Simulation summary

| formula | case | method | mean Cu-S bond length [Å] | mean bridged Cu-Cu distance [Å] | shortest intermolecular S-H contact [Å] | shortest intermolecular C-H contact [Å] | shortest intermolecular H-H contact [Å] | shortest intermolecular Cu-Cu contact [Å] |
|---|---|---|---|---|---|---|---|---|
| solid Cu4(C6H15SSi)4 (C6H15SSi has SMILES CC(C)(C)[Si](C)(C)[S-]) | crystalline molecular solid, P$\bar{1}$ symmetry, primitive-cell Z = 2 | rev-vdW-DF2 | 2.170 | 2.695 | 2.78 | 2.72 | 2.24 | 2.86 |